Calculations on an interstitial W atom in corundum (Al2O3) (total magnetization (μB): 1 for q = +5, 0 for q = +4) with r2SCAN (remark: one charge is never the lowest (negative U); the same atoms are lower as another defect; it has rearranged away from the named sites; an unsure charge correction; this method missed its lab check) yield a (+5/+4) level relative to the valence band maximum of 1.93 eV and a (+5/+4) level's depth below the conduction band minimum of 5.22 eV. With HSE06, we obtain for a defect pair of antisite As on the Ga sublattice and a Cu dopant on a Ga site in GaAs (minimum-energy configuration at every charge state) an acceptor ionization energy (0/−1) of 1.01 eV, a linear pressure coefficient of ε(0/-1) − E_VBM of 23 meV/GPa and a linear pressure coefficient of E_CBM − ε(0/-1) of 94 meV/GPa. With G₀W₀@r²SCAN + r²SCAN relaxation energies, we obtain for a F dopant on a S site in Zn4SeS3 [P-43m] (atomically ordered alloy) (remark: the host's gap may be too narrow; not converged with the cell's size; not checked against measurements) a (+1/−1) level relative to the valence band maximum of 2.56 eV. Calculations on interstitial O in amorphous In-Ga-Zn oxide (In:Ga:Zn = 10:1:1) (at a site where it rests at charge 0 as a peroxide ion, with O bonded to In at 2.17 Å, In at 2.21 Å, and O bonded to In at 2.16 Å, In at 2.24 Å) with r2SCAN (remark: a learned potential made the glass; not checked against measurements, and a related check on crystals missed; one site in one model; includes a lasting rearrangement of the glass) yield a (0/−2) level relative to the valence band maximum of 0.91 eV. Calculations on a Ga vacancy in GaP (total magnetization (μB): 2 for q = -1, 1 for q = -2) with HSE06 yield a (−1/−2) level relative to the valence band maximum of 0.82 eV and a (−1/−2) level's depth below the conduction band minimum of 1.44 eV. Calculations on La on Zr's site next to a vacancy of O in HfZrO4 [Pc] (an ordered alloy, in its lowest form at each charge) with DD-r²SCAN (remark: not checked against measurements) yield a (+1/0) level relative to the valence band maximum of 4.28 eV, a linear pressure coefficient of ε(+1/0) − E_VBM of 3 meV/GPa and a linear pressure coefficient of E_CBM − ε(+1/0) of 11 meV/GPa. Calculations on a Zn dopant on a Si site in 3C-SiC (total magnetization (μB): 2 for q = 0, 1 for q = -1) with HSE06 yield an acceptor ionization energy (0/−1) of 0.80 eV and a (0/−1) level's depth below the conduction band minimum of 1.43 eV. With DD-r²SCAN, we obtain for an O vacancy in tetragonal SnO (total magnetization (μB): 0 for q = +2, 1 for q = +1) (remark: one charge is never the lowest (negative U)) a (+2/+1) level relative to the valence band maximum of 0.44 eV and a (+2/+1) level's depth below the conduction band minimum of 0.62 eV. With HSE06 + a hydrogenic model with r²SCAN's band mass, we obtain for a Sb dopant on a S site in B1 PbS (remark: spin-orbit coupling matters here, and is left out; this method missed its lab check) an acceptor ionization energy (0/−1) of 0.00 eV and a (0/−1) level's depth below the conduction band minimum of 0.80 eV. With PBEsol on r²SCAN geometries, we obtain for an extra Ag atom in amorphous Zr2Al2O7 (mean over cells' lowest sites) (remark: not checked against measurements; a learned potential made the glass; charge or spin leaves the guest in some cells) a (+1/−1) level relative to the valence band maximum of 2.93 eV. With r2SCAN, we obtain for a P dopant on a Si site in ZrSiO4 [I4_1/amd] (N↑ − N↓ equivalent to 1 μB at q = -2 and 0 μB at q = -3, higher-lying local minimum at q = -3) (remark: one charge is never the lowest (negative U); one charge would lose its carrier to a band; this method missed its lab check) a (−2/−3) level relative to the valence band maximum of 5.34 eV and a (−2/−3) level's depth below the conduction band minimum of -0.11 eV. With DD-RSH-CAM, we obtain for an interstitial F atom in inverse spinel Zn2SnO4 [P4_122] (remark: a lower state may be missing; the carriers may be the host's own; a charge may not be stable; the host's gap may be too wide; the guest may have taken a host atom's site; this method missed its lab check) a (+3/+2) level relative to the valence band maximum of 0.88 eV and a (+3/+2) level's depth below the conduction band minimum of 3.90 eV. Calculations on C on Zn's site in MgZnSe2 [P-4m2] (an ordered alloy) with DD-RSH-CAM yield a (+2/+1) level relative to the valence band maximum of 1.51 eV, a (+2/+1) level's depth below the conduction band minimum of 2.24 eV, a (+1/0) level relative to the valence band maximum of 2.22 eV, a donor ionization energy (+1/0) of 1.53 eV, an acceptor ionization energy (0/−1) of 2.56 eV and a (0/−1) level's depth below the conduction band minimum of 1.19 eV. Calculations on interstitial Ni in amorphous Nb2O5 (ground-state site in each structural model, averaged over models) with r²SCAN+rVV10 on r²SCAN geometries (remark: not checked against measurements; a learned potential made the glass; charge or spin leaves the guest in some cells; an electronic state is unsure) yield a (+2/0) level relative to the valence band maximum of 2.82 eV. Calculations on a defect pair of a B dopant on a Si site and antisite Si on the N sublattice in beta-Si3N4 (N site in a shell of 3 Si, mean radius 1.74 Å, charge states -1 and -2 with net moments of 1 μB and 0 μB respectively, the -1 state being metastable) with HSE06 (remark: one charge is never the lowest (negative U); the same atoms are lower as another defect) yield a (−1/−2) level relative to the valence band maximum of 3.52 eV and a (−1/−2) level's depth below the conduction band minimum of 2.25 eV. With DD-RSH-CAM, we obtain for a Ge dopant on a Te site in CdTe (remark: spin-orbit coupling matters here, and is left out; a charge may not be stable) a (+4/+2) level relative to the valence band maximum of 0.22 eV and a (+4/+2) level's depth below the conduction band minimum of 1.75 eV. With HSE06, we obtain for Ba on B's site in Al7BN8 [Cm] (an ordered alloy) (remark: the host's gap may be too narrow; not converged with the cell's size; not checked against measurements) an acceptor ionization energy (0/−1) of 0.81 eV and a (0/−1) level's depth below the conduction band minimum of 4.23 eV. With G₀W₀@r²SCAN + r²SCAN+rVV10 relaxation energies, we obtain for interstitial W in Al2SbAs [P-4m2] (an ordered alloy) (remark: a lower state may be missing; spin-orbit coupling matters here, and is left out; less sure for a partly filled d or f shell; not converged with the cell's size; not checked against measurements) a (+1/0) level relative to the valence band maximum of 1.03 eV. Calculations on an isolated W atom dissolved interstitially in a-C:H (H atomic fraction 36%) (ground-state site in each structural model, averaged over models) with DD-PBE0 on r²SCAN geometries (remark: not checked against measurements; the glass is a bond-switching model; an electronic state is unsure) yield a (+1/0) level relative to the valence band maximum of 0.91 eV. Calculations on a Cu dopant on a Mg site in MgZn3Se4 [P-43m] (atomically ordered alloy) with HSE06 (remark: less sure for a partly filled d or f shell; the host's gap may be too narrow; this method missed its lab check) yield an acceptor ionization energy (0/−1) of 0.87 eV and a (0/−1) level's depth below the conduction band minimum of 1.76 eV. With DD-r²SCAN, we obtain for a defect pair of a Ca dopant on an Al site and an Al vacancy in AlN (total magnetization (μB): 0 for q = 0, 1 for q = -1) an acceptor ionization energy (0/−1) of 2.44 eV and a (0/−1) level's depth below the conduction band minimum of 4.20 eV. With HISS, we obtain for As on Si's site next to C on O's site in alpha-quartz SiO2 [P3221] (net spin 1 μB at charge 0 and 0 μB at charge -1) (remark: it has rearranged away from the named sites; this method missed its lab check) an acceptor ionization energy (0/−1) of 6.06 eV and a (0/−1) level's depth below the conduction band minimum of 2.92 eV. Calculations on interstitial Ag in amorphous GeSe (ground-state site in each structural model, averaged over models) with r2SCAN (remark: not checked against measurements; a learned potential made the glass; a charge between them is left out, as it didn't stay on the guest) yield a (+1/−1) level relative to the valence band maximum of 0.46 eV. Calculations on Ru on Ti's site in rutile TiO2 [P42/mnm] (net spin 3 μB at charge +1 and 2 μB at charge 0, in a metastable form at charge +1) with r2SCAN (remark: depends on the cell's size; this method missed its lab check) yield a (+1/0) level relative to the valence band maximum of 1.15 eV and a donor ionization energy (+1/0) of 1.07 eV.